With DFT (r2SCAN), we obtain for Ca3Pd12Bi (P4/mmm, No. 123) an absorption cross section per unit volume of a small sphere in water from 400 to 700 nm of 17 μm²/μm³ and an absorption cross section per unit volume of a small sphere in water from 700 to 1350 nm of 5.3 μm²/μm³.
With DFT (r2SCAN), we obtain for Sr2Pd5Zn4 (Fmmm) an absorption cross section per unit volume of a small sphere in water from 400 to 700 nm of 23 μm²/μm³ and an absorption cross section per unit volume of a small sphere in water from 700 to 1350 nm of 5.2 μm²/μm³.
With r2SCAN+rVV10, we obtain for SnBiAs2 (R-3m) an absorption cross section per unit volume of a small sphere in water from 400 to 700 nm of 4.3 μm²/μm³ and an absorption cross section per unit volume of a small sphere in water from 700 to 1350 nm of 1.6 μm²/μm³.
Calculations on MgPd6As (P4/mmm, No. 123) with DFT (r2SCAN) yield an absorption cross section per unit volume of a small sphere in water from 400 to 700 nm of 12 μm²/μm³ and an absorption cross section per unit volume of a small sphere in water from 700 to 1350 nm of 3.8 μm²/μm³.
Calculations on CaZn2Al (Cmcm) with DFT (r2SCAN) yield an absorption cross section per unit volume of a small sphere in water from 400 to 700 nm of 13 μm²/μm³ and an absorption cross section per unit volume of a small sphere in water from 700 to 1350 nm of 4.1 μm²/μm³.
Calculations on Tl4TeSe5 (I4/m) with r2SCAN+rVV10 yield an absorption cross section per unit volume of a small sphere in water from 400 to 700 nm of 19 μm²/μm³ and an absorption cross section per unit volume of a small sphere in water from 700 to 1350 nm of 3.8 μm²/μm³.
With r2SCAN+rVV10, we obtain for La5Se6 (C2/m, No. 12) an absorption cross section per unit volume of a small sphere in water from 400 to 700 nm of 9.0 μm²/μm³ and an absorption cross section per unit volume of a small sphere in water from 700 to 1350 nm of 25 μm²/μm³.
Calculations on La3CoGa3Ge2 (P-62m, No. 189) with DFT (r2SCAN) yield an absorption cross section per unit volume of a small sphere in water from 400 to 700 nm of 10 μm²/μm³ and an absorption cross section per unit volume of a small sphere in water from 700 to 1350 nm of 3.3 μm²/μm³.
Calculations on Ti4Mo2Si5 (Ibam) with DFT (r2SCAN) yield an absorption cross section per unit volume of a small sphere in water from 400 to 700 nm of 12 μm²/μm³ and an absorption cross section per unit volume of a small sphere in water from 700 to 1350 nm of 5.1 μm²/μm³.
With DFT (r2SCAN), we obtain for RhPd2 (Immm) an absorption cross section per unit volume of a small sphere in water from 400 to 700 nm of 11 μm²/μm³ and an absorption cross section per unit volume of a small sphere in water from 700 to 1350 nm of 2.4 μm²/μm³.
Calculations on LaOs4Sb12 (Im-3, No. 204) with DFT (r2SCAN) yield an absorption cross section per unit volume of a small sphere in water from 400 to 700 nm of 6.8 μm²/μm³ and an absorption cross section per unit volume of a small sphere in water from 700 to 1350 nm of 1.8 μm²/μm³.
With DFT (r2SCAN), we obtain for Zr2CuGe2 (C2/m, No. 12) an absorption cross section per unit volume of a small sphere in water from 400 to 700 nm of 13 μm²/μm³ and an absorption cross section per unit volume of a small sphere in water from 700 to 1350 nm of 5.1 μm²/μm³.
With DFT (r2SCAN), we obtain for MgPt5 (Cmmm) an absorption cross section per unit volume of a small sphere in water from 400 to 700 nm of 12 μm²/μm³ and an absorption cross section per unit volume of a small sphere in water from 700 to 1350 nm of 2.8 μm²/μm³.
Calculations on ZrTa4Nb (P-3m1) with DFT (r2SCAN) yield an absorption cross section per unit volume of a small sphere in water from 400 to 700 nm of 20 μm²/μm³ and an absorption cross section per unit volume of a small sphere in water from 700 to 1350 nm of 2.9 μm²/μm³.
Calculations on pyrite-type PdSe2 with DFT (r2SCAN) yield an absorption cross section per unit volume of a small sphere in water from 400 to 700 nm of 20 μm²/μm³ and an absorption cross section per unit volume of a small sphere in water from 700 to 1350 nm of 9.6 μm²/μm³.
Calculations on Pt3B (P2221) with DFT (r2SCAN) yield an absorption cross section per unit volume of a small sphere in water from 400 to 700 nm of 16 μm²/μm³ and an absorption cross section per unit volume of a small sphere in water from 700 to 1350 nm of 4.6 μm²/μm³.
Calculations on Hf2MnIr (Fm-3m, No. 225) with DFT (r2SCAN) yield an absorption cross section per unit volume of a small sphere in water from 400 to 700 nm of 8.7 μm²/μm³ and an absorption cross section per unit volume of a small sphere in water from 700 to 1350 nm of 3.4 μm²/μm³.
Calculations on La2PtCuZn4 (Amm2, No. 38) with DFT (r2SCAN) yield an absorption cross section per unit volume of a small sphere in water from 400 to 700 nm of 16 μm²/μm³ and an absorption cross section per unit volume of a small sphere in water from 700 to 1350 nm of 5.6 μm²/μm³.
With DFT (r2SCAN), we obtain for Hf2ZrN2 (R-3m, No. 166) an absorption cross section per unit volume of a small sphere in water from 400 to 700 nm of 22 μm²/μm³ and an absorption cross section per unit volume of a small sphere in water from 700 to 1350 nm of 4.8 μm²/μm³.
With DFT (r2SCAN), we obtain for MoRh2Cu (Pmmn, No. 59) an absorption cross section per unit volume of a small sphere in water from 400 to 700 nm of 7.0 μm²/μm³ and an absorption cross section per unit volume of a small sphere in water from 700 to 1350 nm of 3.0 μm²/μm³.
Calculations on Sc6RuRh (I4/mmm, No. 139) with DFT (r2SCAN) yield an absorption cross section per unit volume of a small sphere in water from 400 to 700 nm of 18 μm²/μm³ and an absorption cross section per unit volume of a small sphere in water from 700 to 1350 nm of 7.5 μm²/μm³.
With DFT (r2SCAN), we obtain for Ca2La2PdPt2 (C2/m, No. 12) an absorption cross section per unit volume of a small sphere in water from 400 to 700 nm of 25 μm²/μm³ and an absorption cross section per unit volume of a small sphere in water from 700 to 1350 nm of 8.6 μm²/μm³.
With DFT (r2SCAN), we obtain for VCoIr2 (P4/mmm, No. 123) an absorption cross section per unit volume of a small sphere in water from 400 to 700 nm of 6.7 μm²/μm³ and an absorption cross section per unit volume of a small sphere in water from 700 to 1350 nm of 2.2 μm²/μm³.
With DFT (r2SCAN), we obtain for CsRu2As2 (I4/mmm, No. 139) an absorption cross section per unit volume of a small sphere in water from 400 to 700 nm of 14 μm²/μm³ and an absorption cross section per unit volume of a small sphere in water from 700 to 1350 nm of 6.3 μm²/μm³.